Al4NPAs2 (I-4) was studied in DFT (r2SCAN), where its ΔHf equals -0.8 eV per atom.

In2PCl (P-6m2) was studied in GLLB-SC (remark: doubtful), where its conduction-band effective mass equals 0.64 m_0.

NaLi2CuHfSe4 (P-42m) was studied in rVV10, where its conduction-band effective mass equals 0.52 m_0.

Within PBE+D3, matlockite-type BaFI (uniaxially strained by +0.8% along [100]) is found to have a conduction-band effective mass of 0.46 m_0.

Within PBE+D3(BJ), W4S5Se3 (Cm) (uniaxially strained by +1% along [001]) (remark: doubtful: the result may have an error that comes from the set-up or the analysis) is found to have a conduction-band effective mass of 0.47 m_0.

Within DFT (r2SCAN), Hf5ZrN6 (P2/m) (+0.5% uniaxial strain along [010]) is found to have an electronic density of states near the Fermi level (within about 0.4 eV) of 0.292 states/eV per atom, an energy relative to the unstrained structure of 0.308 meV per atom and a stress along the uniaxial loading direction (positive for tension) of 1.833 GPa.

Zn2MgS2Se (P3m1) ((0001) in-plane biaxial strain of -1.5%) was studied in PET-OMAD-S+D3(BJ) (machine-learned potential), where its energy relative to the unstrained structure equals 3.832 meV per atom and its mean in-plane stress σ∥ (positive = tensile) equals -2.002 GPa.

Within DFT-PBE, VFe2Al (Fm-3m) (+2% biaxial strain in the (110) plane, other dimensions held) is found to have an energy relative to the unstrained structure of 14.25 meV per atom and a mean in-plane stress σ∥ (positive = tensile) of 9.482 GPa.

CuPt-ordered AlGaAs2 was studied in GFN1-xTB (tight binding), where its C44 equals 19.56 GPa.

A two-dimensional structure of NbTe2 was studied in DFT-PBEsol (remark: without LO-TO splitting), where its highest-frequency Γ mode without LO–TO splitting equals 277 cm^-1.

Within PBE+U, GdAuAsSb (P4/nmm) is found to have a mean atomic volume of 23 A^3/atom.

Within GFN1-xTB (tight binding), B2NP (Pmm2) (remark: doubtful) is found to have a calculated energy band gap of 0.9 eV.

Within DFT (r2SCAN), Ni6PdMn (P4/mmm) is found to have a density of 9.254 g/cm^3, an avg. NN distance rNN of 2.518 Å, a unit-cell edge length a of 3.577 Å, a unit-cell edge length c of 7.202 Å and an average of the 12 shortest interatomic distances from the Mn site of 2.519 Å.

KNaGeF6 (F-43m) was studied in PET-MAD-S 1.6 (machine-learned potential), where its B0 equals 39 GPa.

Al3ScLa2O9 (Cmmm) (in the La2YAl3O9 lattice) was studied in DFT-PBE, where its avg. NN distance rNN equals 2.026 Å and its average of the 12 shortest interatomic distances from the Sc site equals 2.625 Å.

GaGe2SbTe5 (P3m1) was studied in rVV10, where its electronic density of states near the Fermi level (within about 0.2 eV) equals 0.329 states/eV per atom.